First-principles data

With r2SCAN-L, we obtain for pyrite-type rhodium diselenide a Rh spin moment of 0.00 μ_B.

With SCAN, we obtain for B2 YRh (Pm-3m) a Rh spin moment of 0.00 μ_B.

With DFT (LDA), we obtain for Heusler Rh2MnGe (Fm-3m) a Rh spin moment of 0.00 μ_B and a Mn spin moment of 3.24 μ_B.

With SCAN, we obtain for Heusler Rh2MnSn (Fm-3m) a Rh spin moment of 0.52 μ_B and a Mn spin moment of 4.00 μ_B.

With r2SCAN+rVV10, we obtain for orthorhombic Rh2Si (Pnma) a Rh spin moment of 0.00 μ_B.

Calculations on tetragonal Heusler Rh2FeSn with BEEF-vdW yield a Rh spin moment of 0.42 μ_B and a Fe spin moment of 3.21 μ_B.